First-principles data

Compound & Space group & Theory & Calculated band gap [eV] \\
\hline
KNpO2(NO3)3 & C2/c, no. 15 & HSE06 & 3.61 \\